Computed values

W3MoCo2 [Fmm2] by MS1 → electronic density of states near the Fermi level (within about 0.2 eV) 0.852 states/eV per atom